Simulation summary

bimolecular gas-phase addition step BCl3 + CrO2Cl2 → CrO(BCl2O)Cl3 / ωB97M-V//ωB97X-D3(BJ) (remark: not checked against measurements; part of the path wasn't followed, so the barrier may be higher) / H(TS) − ΣH(isolated starting reactants) at 298 K for step 2 of 2 on the singlet path 62.8 kJ/mol
PbF2 (β polymorph), (111) surface, reaction Pb* + 2 F* + H(Me2amd)(g) → Pb vacancy + PbF(Me2amd)(g) + HF(g) (Me2amd = N,N'-dimethylacetamidinate) at a top Pb atom (originally bonded to 7 F), 1.35 nm² cell / HSE06-D3(BJ)//r²SCAN+rVV10 (remark: r2SCAN+rVV10 missed its lab check on which materials etch; may include a rearrangement of the surface; the vacancy's form may be peculiar to r2SCAN+rVV10) / ΔE_overall per atom removed 3.22 eV
Si substituting for W at the coincidence interface of tetragonal WSi2(110) with Ti-terminated TiN(111), one antisite atom per 0.71 nm², matched at 4:9 surface cells, rotated by 0.2°, TiN strained by 1.2% and 0.4% / r2SCAN (remark: this method missed its lab check; an idealized interface, with no sites tried inside the TiN; the conductor would break within itself first) / Rice–Wang cohesion change ΔW_sep per antisite atom on the TiN fracture surface (negative means embrittling, positive means strengthening) -0.77 eV / change in the work of separation per unit area, antisite atom on the TiN fracture surface -0.17 J/m²
V_N + O near the Al2O3/GaN(0001) interface, 4.1 Å into the GaN from interface 1, the Ga face, (0001), of GaN against Al2O3 / HISS (remark: one site in one model; not checked against measurements) / binding energy of O relative to a free O atom (positive if bound), charge state +1 before and after binding 8.16 eV / binding energy with respect to free atomic oxygen (positive if favorable) for a Fermi level at the GaN valence band edge 6.37 eV / E_bind(O) (isolated-atom reference, exothermic positive, E_F at midgap of GaN) 8.16 eV / oxygen binding energy referenced to the isolated atom in the n-type limit (Fermi energy at the CBM of GaN, positive if favorable) 7.08 eV
alpha-quartz SiO2 (P3221), vacancy of O next to a vacancy of O, net spin 0 μB at charge 0 and 1 μB at charge -1, in a metastable form at charge 0 / r2SCAN (remark: such values missed their lab check) / structural relaxation energy of the q = 0 state from the atomic positions of the q = -1 state 1.28 eV / Huang–Rhys factor on the q = 0 potential energy surface, starting from the q = -1 structure 43 / effective mode energy in charge state 0, one-dimensional 0/-1 configuration coordinate 24 meV / effective mode energy in charge state -1, one-dimensional 0/-1 configuration coordinate 26 meV / emission linewidth at 0 K for hole capture by the -1 charge state 0.59 eV
reaction H2* → 2 H* on Al-terminated RuAl(100) precovered with 5.6 I per nm², 1.07 nm² cell / rev-vdW-DF2 (remark: this method missed its lab check on clean surfaces' barriers) / E_a of the reverse step, with the products adsorbed apart as the reference 1.26 eV / apparent activation barrier, referenced to the gas-phase reactant 0.85 eV / TS energy shift, covered minus clean surface, gas-referenced 0.04 eV
hexagonal Ti2AlC (#194), Fe diffusion via vacancies, on Al's site, paired with a vacancy of Al / optB86b-vdW on r²SCAN geometries (remark: the same calculation in r2SCAN missed its lab check; diffusion in real samples may be far faster) / E_a for diffusion, equilibrium c_v, vs. bulk Al 3.69 eV
4H-SiC (#186), Ag incorporated on the Si sublattice, 4H polytype, charge 0, spin 3/2, on the hexagonal site of Si, about C3v symmetry, nucleus: Si with 4 C at 1.85 to 1.88 Å, 3.12 Å from the atom with the most spin, mean of 3 alike / DD-PBE0 on HSE06 geometries / net unpaired spin inside the atomic Voronoi polyhedron 0.013 electrons